DFT results

ordered AlSb0.25As0.75 (#215) by HSE06 (remark: doubtful: it includes the strain energy of another functional's geometry) => energy of mixing ΔE_mix (reference states: AlSb and AlAs, both in space group F-43m) 32.27 meV per atom